{"formula": "the transition state in the aqueous cleavage of the Cd-Se bond of Cd(OH)(H2O)2-SeH (a cluster model of CdSe) by OH⁻", "case": "3 further explicit waters, etchant at 1 mol/L, hydrolysis; at this point: Cd-Se breaks", "xc": "B3LYP-D4/C-PCM", "r(Cd–Se_leaving) [Å]": 3.707, "abs(ν_imag) [cm^-1]": 88}